With r2SCAN, we obtain for orthorhombic La$_{2}$CuAl$_{3}$ (space group Fmmm, no. 69) a first-neighbor distance r(Cu–Al) of 2.57 Å and a first-neighbor distance r(La–Al) of 3.28 Å.
With r2SCAN, we obtain for KCu2VS4 (space group Ama2) a first-neighbor distance r(V–S) of 2.15 Å, a first-neighbor distance r(Cu–S) of 2.27 Å and a first-neighbor distance r(K–S) of 3.33 Å.
With r2SCAN, we obtain for cubic Laves phase SrPd$_{2}$ (space group Fd$\bar{3}$m, no. 227) (remark: metallic, and in good metals electrons carry most of the heat) a carrier thermal conductivity at 300 K according to the Wiedemann–Franz law of 39 W m⁻¹ K⁻¹, a bulk modulus divided by modulus of rigidity of 2.61, a longitudinal wave velocity of 4.09 km/s, a shear-wave speed c$_{s}$ of 2.06 km/s, a Debye velocity of 2.31 km/s, a Debye temperature T$_{D}$ of 252 K and a lower limit of lattice thermal conductivity of 0.61 W m⁻¹ K⁻¹.
Calculations on LaIrPdP2 (space group P4/nmm) with r2SCAN yield an average Bader charge of La of 1.64 e, an average Bader charge of Ir of -0.62 e, an average Bader charge of Pd of -0.27 e and an average Bader charge of P of -0.38 e.
Calculations on Pr2H2Br3Cl (space group P3m1) with r2SCAN+rVV10 yield a first-neighbor distance r(Pr–H) of 2.31 Å, a first-neighbor distance r(Pr–Cl) of 2.90 Å, a first-neighbor distance r(H–Br) of 3.03 Å and a first-neighbor distance r(Pr–Br) of 3.03 Å.
With r2SCAN, we obtain for cubic Nb$_{6}$IrSn (space group Pm$\bar{3}$, no. 200) an unscreened plasma energy of the conduction electrons of 3.28 eV, an energy of the lowest plasmon mode of 20.43 eV, a localized surface plasmon resonance quality factor −ε$_{1}$/ε$_{2}$ at 633 nm of 0.21, a solar absorptance α$_{s}$ (opaque) of 34 %, a T$_{vis}$ of a 10 nm film of 13 % and an average imaginary part of the interband relative permittivity (800–2500 nm) of 61.
Calculations on orthorhombic Cs$_{2}$CeNi$_{3}$S$_{6}$ (space group Fmmm, no. 69) with r2SCAN+rVV10 yield a formation energy relative to the convex hull of 10 meV/atom, an atomization energy per atom of 4.45 eV/atom and a ρ of 4.36 g/cm^3.
Calculations on orthorhombic Cu$_{2}$GeTe$_{2}$Se (space group Imm2, no. 44) with r2SCAN+rVV10 yield an unscreened plasma energy of the conduction electrons of 1.83 eV, an unscreened plasma energy (minimum over polarisation directions) of 1.57 eV, an energy of the lowest plasmon mode of 16.57 eV, a solar absorptance α$_{s}$ (opaque) of 65 %, a T$_{vis}$ of a 10 nm film of 56 % and a hyperbolic window width of 0.00 eV.
Calculations on monoclinic InTe$_{2}$ (space group C2/m, no. 12) with r2SCAN+rVV10 yield a reflectivity (450 nm) of 44 %, a reflectivity (550 nm) of 44 %, a reflectivity (633 nm) of 42 % and a reflectivity (650 nm) of 43 %.
Calculations on ScNiPdGa (space group F-43m) with r2SCAN yield an elastic tensor component C$_{11}$ of 174 GPa, an elastic tensor component C$_{12}$ of 127 GPa and an elastic tensor component C$_{44}$ of 55.5 GPa.
With r2SCAN, we obtain for rhombohedral ScZrPd$_{2}$Sn$_{2}$ (space group R3m, no. 160) a reflectivity (450 nm) of 51 %, a reflectivity (550 nm) of 45 %, a reflectivity (633 nm) of 42 % and a reflectivity (650 nm) of 43 %.
With r2SCAN, we obtain for rhombohedral Sc$_{3}$NbAl$_{8}$ (space group R3m, no. 160) a bulk modulus B of 108 GPa.
Calculations on orthorhombic ZrAu$_{2}$Zn$_{2}$ (space group Cmcm, no. 63) with r2SCAN yield a bandgap calculated with spin–orbit coupling (SOC) of 0.00 eV.
Calculations on cubic Nb$_{6}$FeAl (space group Pm$\bar{3}$, no. 200) with r2SCAN yield a shear modulus μ of 80.8 GPa, an E of 209 GPa, a Poisson's coefficient ν of 0.29, a ρ of 7.83 g/cm^3, a bulk modulus of 170 GPa and a universal anisotropy index (5G_V/G$_{R}$ + K$_{V}$/K$_{R}$ − 6) of 0.44.
Calculations on monoclinic Fe$_{2}$Ni$_{2}$Ir (space group C2/m, no. 12) with r2SCAN yield a shear modulus μ of 75.7 GPa, an E of 203 GPa, a Poisson's coefficient ν of 0.34, a ρ of 11.6 g/cm^3, a bulk modulus of 216 GPa and a universal anisotropy index (5G_V/G$_{R}$ + K$_{V}$/K$_{R}$ − 6) of 2.3.
Calculations on Tl2Cd3Cl8 (space group C2/m) with r2SCAN + spin-orbit coupling yield a valence-band spin splitting of 0.00 meV, a linear-in-k valence-band spin-splitting parameter of 0.00 eV Å, a conduction-electron spin splitting of 0.00 meV and a k-linear conduction-band spin-splitting coefficient of 0.00 eV Å.
With r2SCAN, we obtain for Li4NCl (space group R-3m) a conduction-band effective mass of 0.45 m_0.
With r2SCAN, we obtain for orthorhombic Ca$_{3}$Cu$_{2}$Ga$_{2}$ (space group Pbcm, no. 57) a Cu 3d electron count per atom (filled states) of 9.8, a copper 3d band centre (filled states only, Fermi level at zero) of -3.27 eV, a Ga 4s electron count per atom (filled states) of 1.6, a gallium 4s band centre (filled states only, Fermi level at zero) of -6.24 eV, a Ga 4p electron count per atom (filled states) of 3.3 and a gallium 4p band centre (filled states only, Fermi level at zero) of -1.83 eV.
With r2SCAN, we obtain for tetragonal EuGa$_{4}$ (space group I4/mmm, no. 139) a CIELAB lightness L* of 81, a CIELAB a* of 0.00, a b* coordinate in CIELAB colour space of -3 and a CIELAB chroma C* of 3.
Calculations on tetragonal Hf$_{2}$TiPdN (space group P4/mmm, no. 123) with r2SCAN yield an average Bader charge of Hf of 1.55 e, an average Bader charge of Ti of 1.30 e, an average Bader charge of Pd of -2.27 e and an average Bader charge of N of -2.13 e.
Calculations on BaTmFe4O7 (space group P21) with r2SCAN+U shifted to the HSE06 gap yield a refractive index n for 589 nm light polarised at 42° to the c axis of 2.16, a real part of the refractive index at 589 nm with the electric field 43° off the a axis of 2.27 and a refractive index n$_{b}$ at 589 nm of 2.31.
With r2SCAN, we obtain for triclinic Ba$_{2}$InF$_{8}$ (space group P$\bar{1}$, no. 2) a formation energy per atom of -3.29 eV/atom.
With r2SCAN, we obtain for Ni2SeS (space group Cmm2) a formation energy per atom of -0.33 eV/atom.
With r2SCAN, we obtain for MgTiPd4Zn2 (space group P4/mmm) a wavelength at the reflectance minimum of 420 nm and a dip reflectivity R$_{dip}$ of 47 %.